DFT results

Formula	System	Functional	Remark	Result
amorphous HfO2 with 6.7 OH/nm²	reaction O-H* + Y(MeCp)3 → O-Y(MeCp)2* + MeCpH (Y(MeCp)3 = tris(methylcyclopentadienyl)yttrium), 1.19 nm² cell	HSE06-D3(BJ)//r2SCAN+rVV10	not checked against measurements; one patch of a glass that a learned potential made; the gaseous product is hardly bound there	ΔE_rxn (separated reactants → adsorbed products) -1.44 eV
bare TiN(100)	reaction [C4H9S]* + GaCl3 → Cl* + [C4H9S]GaCl2 at a full inhibitor layer of butanethiol (bound by BuSH → C4H9S* + ½ H2; 5.6 per nm²), less one molecule per cell,, 1.78 nm² cell, gas at 10 Pa	transition-state theory on optB88-vdW//r2SCAN+rVV10	not checked against measurements; from a constrained structure, not a true saddle; the reference layer relaxed to a lower form; the top may be a constrained point on the way into the layer; with estimated vibrations	Arrhenius activation energy for reaction from the adsorbed state (250 °C) 0.57 eV; log10[k(250 °C)/s⁻¹] for the adsorbed precursor state reacting 6.5; log10 of the probability of reaction per gas-surface collision at 250 °C -5.0
amorphous MoO3 with 4.1 OH per nm² (a model of molybdenum's native oxide)	reaction Ru(tmm)(CO)3 → Ru(tmm)(CO)2* + CO (Ru(tmm)(CO)3 = tricarbonyl(trimethylenemethane)ruthenium) at a full inhibitor layer of acetic acid (bound by AcOH + OH* → C2H3O2* + H2O; 4.1 per nm²), less one molecule per cell,, 1.46 nm² cell, gas at 10 Pa	transition-state theory on rev-vdW-DF2//r2SCAN+rVV10	not checked against measurements; a structure isn't fully relaxed; from a constrained structure, not a true saddle; one patch of a glass that a learned potential made; the reference layer relaxed to a lower form; the separated products may be too high; with estimated vibrations	log10(r_net / s⁻¹) per site at 150 °C, competing reactions neglected -15.5; log10(r_net / s⁻¹) per site at 250 °C, competing reactions neglected -12.5; log10(r_net / s⁻¹) per site at 350 °C, competing reactions neglected -10.4
W(110) (clean surface)	reaction HfCl4 → HfCl3* + Cl* at a full inhibitor layer of butanethiol (bound by BuSH → C4H9S* + ½ H2; 6.1 per nm²), 1.48 nm² cell, gas at 10 Pa	transition-state theory on rev-vdW-DF2//r2SCAN+rVV10	not checked against measurements; from a constrained structure, not a true saddle; the top may be a constrained point on the way into the layer; with estimated vibrations	Arrhenius activation energy for reaction from the adsorbed state (250 °C) 4.08 eV; log10[k(250 °C)/s⁻¹] for the adsorbed precursor state reacting -27.7; log10 of the probability of reaction per gas-surface collision at 250 °C -42.5
Cu(111) (clean surface)	reaction Mn(EtCp)2 → Mn(EtCp)* + EtCp* (Mn(EtCp)2 = bis(ethylcyclopentadienyl)manganese), 0.88 nm² cell	RPBE//r2SCAN+rVV10	r2SCAN+rVV10 missed its lab check on barriers; crowded by its periodic images; includes a change of spin, on which the methods differ by about 1 eV	Ea from the adsorbed state 1.78 eV
methylated amorphous SiO2 with 2.8 Si-CH3/nm² and 1.4 OH/nm² (model of SiOCH)	reaction [C7H18NO2Si]* + Ru(tmm)(CO)3 → [C7H18NO2Si]Ru(tmm)(CO)2* + CO (Ru(tmm)(CO)3 = tricarbonyl(trimethylenemethane)ruthenium) at a full inhibitor layer of (3-aminopropyl)triethoxysilane (bound by APTES + H* → SiC7H18NO2* + C2H6O; 0.7 per nm²), 1.45 nm² cell, gas at 10 Pa	transition-state theory on optB88-vdW//r2SCAN+rVV10	not checked against measurements; an unconfirmed saddle; one patch of a glass that a learned potential made; the slab may have a lower form; with estimated vibrations	Arrhenius activation energy for reaction from the adsorbed state (250 °C) 1.80 eV; log10[k(250 °C)/s⁻¹] for the adsorbed precursor state reacting -4.2; log10 kr (reverse reaction, kr in s⁻¹) at 250 °C 3.7; log10 of the probability of reaction per gas-surface collision at 250 °C -14.4
Ru(0001) (clean surface)	reaction HfCp2Me2 → C12H15Hf* + H* (by C-H scission; HfCp2Me2 = bis(cyclopentadienyl)dimethylhafnium) at a full inhibitor layer of acetic acid (bound by AcOH → C2H3O2* + ½ H2; 7.6 per nm²), 1.57 nm² cell, gas at 10 Pa	transition-state theory on optB88-vdW//r2SCAN+rVV10	not checked against measurements; a surface atom is drawn up, over an unknown barrier; from a constrained structure, not a true saddle; the final products' energy is unknown; the inhibitors move aside, over an unknown barrier; with estimated vibrations	log10(r_net / s⁻¹) per site at 150 °C, competing reactions neglected -62.8; log10(r_net / s⁻¹) per site at 250 °C, competing reactions neglected -51.4; log10(r_net / s⁻¹) per site at 350 °C, competing reactions neglected -43.7